Computed values

Within r²SCAN + transition-state theory with a kT/h prefactor, an O vacancy near the interface of SiO2 on Si0.5Ge0.5(001) strained to Si (5.7 Å into the amorphous SiO2 from interface 1, total charge 0, reaction: Si-Si + H2 → Si-H + H-Si) (remark: one path at one site in one model; not checked against measurements) is found to have a log10 k<sub>r</sub> (s⁻¹, ZPE-corrected, T = 125 °C) of -28.8 and a log10 k<sub>r</sub> (s⁻¹, ZPE-corrected, T = 400 °C) of -11.5.